Calculated properties

According to B3LYP-D4/C-PCM with no outer waters, aqueous [Cr(C2H3N3)(OH)(H2O)4]²⁺ (octahedral, quartet, ligand bound by 1 ring N, protonated at ring N; ligand, in any protonation state: 1,2,4-triazole) has a Cr–N(ring) distance of 2.043 Å, a length of the Cr–O(H) bond of 1.857 Å, a distance from Cr to the nearest coordinated water oxygen of 2.028 Å and a longest Cr–O(H2O) bond of 2.076 Å.